[r2SCAN] Al₃(As₄O₆)(AsO₄)₃ (space group P4̄3n, No. 218): formation energy = -1.83 eV per atom
[HSE06] NaBaH₃ (space group Pnma, No. 62): calculated least direct gap = 3.73 eV, density = 3.26 g/cm³, energy above competing phases = 26 meV/atom
[r2SCAN] Be₂AlPSe₂ (space group P6₃mc, No. 186), (213̄0) slab: surface energy = 0.70 J/m²
[r2SCAN] YAl(BO₃)₂ (space group R3̄, No. 148), (101̄4) slab: ionization potential = 6.80 eV
[r2SCANh] tantalum(V) oxide (space group C2, No. 5): electronic permittivity = 5.12, lowest optical vibration at Γ = -30 cm⁻¹, highest vibration at Γ, with the longitudinal shift = 850 cm⁻¹ [experiment: Ta2O5 (phase not stated): electronic permittivity 4.84 (from refractive index squared)]
[PBEsol] BePtS₂ (space group P4₂/mmc, No. 131): bulk modulus = 117 GPa
[HSE06] MnTeO₄ (space group P2/c, No. 13): formation energy = -1.31 eV per atom
[r2SCAN] Ag4AsPSe6 (space group Cm): formation energy = -0.13 eV per atom
[strained cells' levels (r2SCAN, without spin-orbit coupling)] LiTlTe₂ (space group I4̄2d, No. 122), temperature: 600, bands: hse06, carriers: holes, doping: 19: holes' deformation potential = 1.1 eV
[the Bethe-Salpeter equation for an X-ray absorption spectrum (on r2SCAN's bands)] NF₃·HF (space group P1̄, No. 2): cross-section at the first peak of the N K edge by the Bethe-Salpeter equation = 21.06 Mb
[r2SCAN+U] BaCu₃Sn₄O₁₂ (space group Im3̄, No. 204): volume = 11.6 Å³ per atom
[HSE06+D3] Zn₂GeSiAs₄ (space group I4̄2m, No. 121): calculated least direct gap = 0.70 eV, calculated band gap with spin-orbit coupling = 0.44 eV, density = 5.18 g/cm³, energy above competing phases = 38 meV/atom